First-principles data

r2SCAN run on monoclinic thorium hafnium oxide (Th2HfO6) (No. 13) finished: volume = 13.9 Å³ per atom
HSE06 run on cubic sodium tungsten sulfide (Na2WS4) (No. 227) finished: volume = 24.7 Å³ per atom
r2SCAN+rVV10 run on trigonal cobalt aluminum telluride (Co5Al2Te3) (No. 164) finished: volume = 16.6 Å³ per atom
PBEsol run on hexagonal Sc2Mn3Co intermetallic (No. 194) finished: volume = 13.2 Å³ per atom
r2SCAN run on trigonal titanium manganese aluminum germanide (Ti4Mn6AlGe) (No. 164) finished: volume = 14.3 Å³ per atom
r2SCAN run on tetragonal Zr2Mn5Sn3 intermetallic (No. 139) finished: volume = 19.1 Å³ per atom
r2SCAN+U+rVV10 run on trigonal Mn6MgLi7S7Br7 (No. 143) finished: volume = 23.2 Å³ per atom
r2SCANh run on orthorhombic BaCaSn intermetallic (No. 62) finished: volume = 38.1 Å³ per atom
r2SCAN run on Sr2NbMoO6 (P4/mcc) finished: volume = 12.9 Å³ per atom
r2SCAN+rVV10 run on HgGeMoBr6 (P-1) finished: volume = 32.4 Å³ per atom
r2SCAN run on orthorhombic ordered Sn0.25Ge0.5Si0.25 (No. 29) finished: volume = 24.6 Å³ per atom
r2SCAN+rVV10 run on monoclinic magnesium zirconium tin oxide (MgZrSnO4) (No. 7) finished: volume = 13.7 Å³ per atom
r2SCAN run on Sr2AlS3 (Pc) finished: volume = 27.6 Å³ per atom
r2SCAN run on orthorhombic tungsten gallium silicide (WGaSi) (No. 64) finished: volume = 16.4 Å³ per atom
r2SCAN run on orthorhombic lanthanum titanium vanadium nitride (LaTiVN4) (No. 33) finished: volume = 14.5 Å³ per atom
r2SCAN+rVV10 run on Mg2(SO4)S (P-1) finished: volume = 13.3 Å³ per atom